First-principles data

BSG (Si30B8O72, B:Si = 4:15), reaction Si-O + HCl → Si-Cl + H-O of one molecule with one Si-O bond, at one 1.63 Å bond picked for a low product, with the attacked Si bonded to 4 O, and the leaving O to 1 B and 1 Si at an angle of 137° to the bond, at the transition state / r2SCAN+rVV10 (remark: the glass is a bond-switching model) / Si(attacked)–O(leaving) distance: 1.80 Å / Si–Cl distance (attacked atom to the molecule's Cl): 2.75 Å / distance d(Cl–H) between the molecule's Cl and the H being transferred: 1.57 Å / O(leaving)–H(transferred) distance: 1.14 Å
amorphous La2Si2O7, reaction Si-O + H2 → Si-H + H-O of one molecule with one Si-O bond, at one 1.64 Å bond picked for a low product, with the attacked Si bonded to 4 O, and the leaving O to 1 Si and 2 La at angles of 96° and 108° to the bond, in the product / r2SCAN+rVV10 (remark: a learned potential made the glass; other bonds change too) / Si(attacked)–O(leaving) distance: 3.42 Å / distance between the attacked Si and the attacking H of the molecule: 1.48 Å / H(attacking)–H(transferred) distance: 2.48 Å / O(leaving)–H(transferred) distance: 0.98 Å
non-crystalline MgSiO3, reaction Si-O + HBr → Si-Br + H-O of one molecule with one Si-O bond, at one 1.64 Å bond picked for a low transition state, with the attacked Si bonded to 4 O, and the leaving O to 2 Si and 1 Mg at angles of 124° and 130° to the bond, in the product / r2SCAN+rVV10 (remark: a learned potential made the glass; other bonds change too) / Si(attacked)–O(leaving) distance: 2.30 Å / Si–Br distance (attacked atom to the molecule's Br): 2.26 Å / distance d(Br–H) between the molecule's Br and the H being transferred: 2.11 Å / O(leaving)–H(transferred) distance: 0.99 Å
non-crystalline Zn2SiO4, reaction Si-O + H2 → Si-H + H-O of one molecule with one Si-O bond, at one 1.61 Å bond picked as typical, with the attacked Si bonded to 4 O, and the leaving O to 1 Si and 2 Zn at angles of 118° and 148° to the bond, at the transition state / r2SCAN+rVV10 (remark: a learned potential made the glass; other bonds change too; reducing the cations instead may be far more favourable; the highest of 2 saddles; the attacked bond doesn't fully break; a higher saddle may lie on the way) / Si(attacked)–O(leaving) distance: 1.85 Å / distance between the attacked Si and the attacking H of the molecule: 1.63 Å / H(attacking)–H(transferred) distance: 2.12 Å / O(leaving)–H(transferred) distance: 0.98 Å
OH-containing amorphous SiO2 (OH/Si molar ratio 1/6, cell composition Si36O75H6), reaction Si-O + CH3OH → Si-OCH3 + H-O of one molecule with one Si-O bond, at one 1.63 Å bond picked for a low transition state, with the attacked Si bonded to 4 O, and the leaving O to 2 Si at an angle of 138° to the bond, with the molecule beside it, before it reacts / r2SCAN+rVV10 (remark: the glass is a bond-switching model) / Si(attacked)–O(leaving) distance: 1.64 Å / Si–O distance (attacked atom to the molecule's O): 5.03 Å / distance d(O–H) between the molecule's O and the H being transferred: 0.97 Å / O(leaving)–H(transferred) distance: 5.59 Å
amorphous Si2N2O, reaction Si-O + H2S → Si-SH + H-O of one molecule with one Si-O bond, at one 1.64 Å bond picked as typical, with the attacked Si bonded to 1 O and 3 N, and the leaving O to 2 Si at an angle of 133° to the bond, in the product / r2SCAN+rVV10 (remark: a learned potential made the glass; the attacked bond doesn't fully break) / Si(attacked)–O(leaving) distance: 1.84 Å / Si–S distance (attacked atom to the molecule's S): 2.21 Å / distance d(S–H) between the molecule's S and the H being transferred: 3.55 Å / O(leaving)–H(transferred) distance: 0.98 Å